Crystal  Space group  Case  Method  Remark  net spin moment [μB/atom]
Ni$_3$Co$_3$FePd  P4mm  -  GGA-PBEsol  doubtful  1.27
ZnHgFeCr  P4mm  -  MS2  not the ground state  1.40
ZnFeO$_2$  C2/m  -  revPBE  not the ground state  0.00
MnRu2Co  Imm2  on the lattice of MnFe2Co  GGA-PBE  -  0.91
Mn2CuCoGe2  P-6m2  -  GGA-PBE  -  1.01
CdCl2-type nickel(II) chloride  -  -2% (0001) biaxial strain  r2SCAN+rVV10  -  0.67
Ni2Cu3Al  Pm  -1.2% biaxial strain in the (001) plane  LDA  -  0.10
Mo2Ni6P3  Pmmn  -  GGA-PBE  -  0.00
CuCo$_6$  P$\bar{3}$m1  -  GGA-PBEsol  -  1.34
AlInCo$_4$Ru$_2$  R$\bar{3}$m  at the lattice parameters of Fe$_2$Co$_4$InAl  LDA  -  0.89
CdNiO2  R-3m  -  GGA-PBE  -  0.00
TiPbLiH$_6$  P4/nmm  -  GGA-PBE  -  0.10
V$_2$TiNbO$_8$  Pm  -  r²SCAN  -  0.25
CuAlCr4S8  F-43m  +2% biaxial strain in the (111) plane, other dimensions held  GGA-PBEsol  -  0.86
VWTe$_4$  -  2D sheet  GGA-PBEsol  -  0.08
mu-phase Fe$_6$Ta$_7$  -  +0.8% (0001) biaxial strain  GGA-PBEsol  -  0.47
Cr$_3$RbF$_{10}$  Pmma  -  r²SCAN  -  0.00
ZrAlFe4  Pmma  spins ferromagnetic  PW91  -  1.00
VReSe4  P-3m1  at 0.5 GPa  rev-vdW-DF2  -  0.13
dysprosium tantalate (DyTaO$_4$)  P2/c  +2% (010) biaxial strain  revTPSS  -  0.83
TaNiSi  F-43m  on the lattice of VNiSi  revPBE  -  0.00
MnS2  Pnnm  -1.5% uniaxial strain along [100]  r²SCAN  -  0.00
Pb$_2$MnTaSi$_2$  C2/m  -  GGA-PBE  -  0.56
rock-salt chromium nitride  -  -  GGA-PBEsol  not the ground state; doubtful  0.87